DFT results

Compound, Symmetry, System, Method, Remark, Surface energy per unit area [J/m^2]
monoclinic SrCuBiS3, P21/m, "(0 1 0) slab, 3.9-Å-thick slab", r2SCAN, -, 0.48
tetragonal BaRhPdSb2, P4/nmm, "(1 0 0) slab, 7.0-Å-thick slab", HISS, doubtful: it includes the strain energy of another functional's geometry, 0.81